Calculated properties

Within GGA-PBEsol, the (110) surface of SrScCuSeTe2 (Cmcm) (7.9 Å film) is found to have a surface energy σ of 0.5 J/m2.
Within HSE, the (100) surface of Pd2Au5Ag2 (C2/m) (8.5 Å film) (remark: doubtful: it includes the strain energy of another functional's geometry) is found to have a surface energy σ of 1.2 J/m2.
A (110) slab of Mg1 Sr2 Zn1 (P4/mmm) (5.5 Å thick) was studied in r2SCAN+SOC, where its surface energy σ equals 0.5 J/m2.
Within GGA-PBEsol, a (110) slab of Al1 Pd1 Ti1 Zn1 (F4̄3m) (4.4 Å thick) is found to have a surface energy σ of 1.6 J/m2.
A (001) slab of Au4 Si1 (C222₁) (3.9 Å thick) was studied in HSE12s (remark: doubtful: it includes the strain energy of another functional's geometry), where its surface energy σ equals 1.1 J/m2.
Within MACE-MPA-0 (machine-learned potential), a (101̄0) slab of Ag2 In1 O4 Sc1 (P3̄m1) (11.2 Å thick) is found to have a surface energy σ of 0.7 J/m2.
A (100) slab of As2 Nb1 (C2/m) (12.2 Å thick) was studied in SCAN (remark: doubtful: it includes the strain energy of another functional's geometry), where its surface energy σ equals 1.6 J/m2.
A (110) slab of Au1 Hf1 In1 (I4/mmm) (7.2 Å thick) was studied in HSE (remark: doubtful: it includes the strain energy of another functional's geometry), where its surface energy σ equals 1.2 J/m2.
A (110) slab of Li2 Si1 Zn1 (F4̄3m) (4.2 Å thick) was studied in GGA-PBEsol, where its surface energy σ equals 0.7 J/m2.
A (112̄0) slab of Ag1 Cu2 Ni1 (R3̄m) (3.9 Å thick) was studied in GGA-PBEsol, where its surface energy σ equals 1.7 J/m2.
The (110) surface of La4SbSe2S (Imma) (6.1 Å film) was studied in GGA-PBEsol, where its surface energy σ equals 0.6 J/m2.
Within PET-OMAD-S+D3(BJ) (machine-learned potential), a (112̄0) slab of Al1 As1 S1 Zn1 (R3m) (5.9 Å thick) is found to have a surface energy σ of 0.9 J/m2.